formula  symmetry  case  theory  result
ZrO2  #137  tetragonal structure, in shear on (010) along [001], other stresses relaxed  r2SCAN  minimum Zr–O distance at maximum stress among atoms that are neighbors in the unstrained crystal 2.06 Å; d_max(Zr–O) at peak stress over pairs that are neighbors at zero strain 2.55 Å
gaseous Zr(OiPr)4⁺  -  doublet, cation of: tetraisopropoxozirconium  ωB97X-D3(BJ)  shortest central atom–ligand distance d(Zr–O) 1.885 Å; maximum Zr–O distance (central atom to ligand) 2.219 Å; smallest angle subtended at zirconium by two bonded oxygen atoms 103 degrees; largest oxygen–zirconium–oxygen bond angle 113 degrees
gaseous Zr(OMe)4(NMe3)  -  -  PBE0-D3(BJ)  r_min(Zr–O), centre to ligand 1.930 Å; largest Zr-O separation between central Zr and a ligand O 1.971 Å; r(Zr-N) between the central atom and the ligand 2.508 Å; IAO net atomic charge on the central zirconium atom 1.61 e; QTAIM atomic charge q(Zr) at the central atom 2.65 e
gaseous Zr(OMe)4(py)  -  py: pyridine  PBE0-D3(BJ)  r_min(Zr–O), centre to ligand 1.934 Å; largest Zr-O separation between central Zr and a ligand O 1.979 Å; r(Zr-N) between the central atom and the ligand 2.492 Å; IAO net atomic charge on the central zirconium atom 1.59 e; QTAIM atomic charge q(Zr) at the central atom 2.66 e